DFT results

When IrRh2Co2Pt3 (Fmmm) (on the lattice of IrRh2Co2Ni3) is calculated with DFT (PBEsol) (remark: doubtful), the total magnetic moment per atom is 0.51 μ_B/atom.